La2IrSn4 (space group Amm2)
functional: r2SCAN
average QTAIM atomic volume of La: 24.1 Å3
average QTAIM atomic volume of Ir: 26.0 Å3
average QTAIM atomic volume of Sn: 29.0 Å3

MgHf$_{3}$Ni$_{8}$ (space group R3m, #160)
functional: r2SCAN
average QTAIM atomic volume of Mg: 5.4 Å3
average QTAIM atomic volume of Hf: 13.9 Å3
average QTAIM atomic volume of Ni: 13.9 Å3

YCo$_{4}$Ga$_{8}$ (space group I4/mmm, #139)
functional: r2SCAN
average QTAIM atomic volume of Y: 14.7 Å3
average QTAIM atomic volume of Co: 13.0 Å3
average QTAIM atomic volume of Ga: 14.7 Å3

VO$_{2}$F (space group Pbcm, #57)
functional: r2SCAN+rVV10
average QTAIM atomic volume of V: 7.5 Å3
average QTAIM atomic volume of O: 15.8 Å3
average QTAIM atomic volume of F: 16.8 Å3